{"compound": "beta-Si3N4", "space_group": "#176", "system": "O interstitial (O_i), total spin moment of 1 μB in the +1 charge state and 0 μB in the 0 charge state, with a metastable structure in the 0 charge state", "method": "DD-r2SCAN", "mass-weighted displacement ΔQ between the charge states (+1/0) [amu^½ Å]": 1.33, "largest displacement of an atom between the charge states (+1/0) [Å]": 0.17}
{"compound": "alpha-quartz SiO2", "space_group": "P3221", "system": "As on Si's site next to a vacancy of O, net spin 1 μB at charge +2 and 0 μB at charge +1, in a metastable form at charge +2", "method": "r2SCAN", "remark": "one charge would lose its carrier to a band", "mass-weighted displacement ΔQ between the charge states (+2/+1) [amu^½ Å]": 2.97, "largest displacement of an atom between the charge states (+2/+1) [Å]": 0.29}
{"compound": "InGaZnO4", "space_group": "#10", "system": "Ag at the Ga position (Ag_Ga), cation-ordered structure, total magnetic moment 1 μB for q = -1 and 0 μB for q = -2", "method": "HISS", "mass-weighted displacement ΔQ between the charge states (-1/-2) [amu^½ Å]": 3.39, "largest displacement of an atom between the charge states (-1/-2) [Å]": 0.34}
{"compound": "hexagonal GaN", "system": "Rh at the Ga position (Rh_Ga), net spin moment: 2 μB for charge 0, 3 μB for charge -1", "method": "DD-r2SCAN", "mass-weighted displacement ΔQ between the charge states (0/-1) [amu^½ Å]": 1.45, "largest displacement of an atom between the charge states (0/-1) [Å]": 0.20}